{"compound": "vanadium arsenide (VAs)", "space_group": "No. 194", "method": "optB88-vdW", "DOS near E_F (about ±0.4 eV) [states/eV per atom]": 0.887}
{"compound": "indium antimonide (InSb)", "system": "thin (110)-oriented layer, ≈12 Å thick, Sb → Bi substitution at the outermost Sb sites", "method": "DFT-PBEsol", "electron affinity χ [eV]": 3.72}
{"compound": "(001)-oriented Cu3Al2 surface", "space_group": "No. 12", "system": "8.6 Å thick layer", "method": "DFT-PBEsol", "remark": "doubtful: it includes the strain energy of another functional's geometry", "surface energy σ [J/m^2]": 1.93}
{"compound": "Mg2CaSn2S5", "space_group": "No. 139", "method": "DFT-PBE", "average volume per atom [Å^3/atom]": 22.2}
{"compound": "Li2TaNbO6", "space_group": "No. 146", "system": "neutral vacancy on the Ta sublattice (V_{Ta}), 40-atom simulation cell", "method": "DFT-PBEsol", "mean radial shift ⟨Δr⟩ of the defect's first neighbours (negative if inward) [Å]": 0.301, "maximum change in position of a host atom [Å]": 0.633}
{"compound": "W4MoC5", "space_group": "No. 8", "system": "neutral vacancy on the C sublattice (V_{C}) (site 4 of 5), 30-atom simulation cell", "method": "DFT-PBEsol", "DOS near E_F (about ±0.4 eV) [states/eV per atom]": 0.251}
{"compound": "SiGeC2O8", "space_group": "P1", "method": "rev-vdW-DF2", "m_e* [m_e]": 0.95}
{"compound": "WSSe", "space_group": "No. 160", "system": "free-standing 2D crystal, 2-layer slab", "method": "PBE+D3(BJ)", "remark": "doubtful", "electron affinity χ [eV]": 3.28}
{"compound": "LiSrN", "space_group": "No. 131", "system": "neutral N interstitial (N_{i}), 24-atom simulation cell", "method": "r²SCANh", "calculated largest E_g near the Fermi energy [eV]": 0.643, "calculated electronic gap between occupied and empty levels [eV]": 0.643, "net spin magnetisation per cell [μB]": 1, "max. atomic spin moment m_s [μB]": 0.174}
{"compound": "YLuO3", "space_group": "No. 156", "method": "DFT-PBE", "ΔE_f [eV atom⁻¹]": -3.47}
{"compound": "Sc2O3", "space_group": "R-3", "system": "(11-20) surface, 10.7 Å film", "method": "rigid-ion Morse (force field)", "surface energy σ [J/m^2]": 1.62}
{"compound": "zirconium nitride (ZrN)", "space_group": "No. 194", "system": "neutral B in an interstitial position (B_{i}), 36-atom simulation cell", "method": "DFT-PBE", "DOS near E_F (about ±0.4 eV) [states/eV per atom]": 0.273}
{"compound": "sinoite (disilicon dinitride oxide)", "system": "(010) surface, 5.5 Å thick layer", "method": "DFT-PBEsol", "electron affinity χ [eV]": 3.77}
{"compound": "scheelite-type zirconium silicate", "method": "HSE06@PBE", "calculated smallest direct gap [eV]": 6.575}
{"compound": "Ga6P5As", "space_group": "No. 8", "system": "neutral vacancy on the Ga sublattice (V_{Ga}) (site 6 of 6), 36-atom simulation cell", "method": "DFT (r2SCAN)", "calculated largest E_g near the Fermi energy [eV]": 0.396, "calculated electronic gap between occupied and empty levels [eV]": 0.000}
{"compound": "(100)-oriented ScSnSe2I surface", "space_group": "No. 119", "system": "6.8 Å thick layer", "method": "BLYP", "ionisation energy [eV]": 4.92}
{"compound": "Cd2Zn2Te3Se", "space_group": "No. 42", "method": "DFT-PBE", "m_e* [m_e]": 0.06}
{"compound": "(10-10)-oriented AuCuSn2 surface", "space_group": "No. 164", "system": "11.0 Å thick layer", "method": "PET-OMAD-S (machine-learned potential)", "surface energy σ [J/m^2]": 0.76}
{"compound": "Sn3Si3Ge2", "space_group": "No. 8", "method": "PET-MAD-S 1.6 (machine-learned potential)", "average volume per atom [Å^3/atom]": 26.2}
{"compound": "copper(I) chloride (CuCl)", "system": "thin (110)-oriented layer, ~9 Å thick", "method": "hybrid DFT (HSE06)", "ionisation energy [eV]": 6.41}
{"compound": "(100)-oriented CoNiSi4 surface", "space_group": "No. 59", "system": "7.5 Å thick layer", "method": "DFT-PBE", "remark": "doubtful: it includes the strain energy of another functional's geometry", "surface energy σ [J/m^2]": 1.44}
{"compound": "Bi3SbS2Te4", "space_group": "Cm", "system": "sheet, 1 layer", "method": "rev-vdW-DF2", "calculated smallest direct gap [eV]": 1.229}
{"compound": "InGaPAs", "space_group": "Pmm2", "system": "neutral As vacancy, 32-atom cell", "method": "DFT (r2SCAN)", "net spin magnetisation per cell [μB]": 1, "max. atomic spin moment m_s [μB]": 0.069}
{"compound": "W2MoGe2Si4", "space_group": "No. 12", "method": "PET-OMat-S (machine-learned potential)", "lowest optical phonon frequency at Γ (imaginary shown as negative) [cm⁻¹]": 149.9}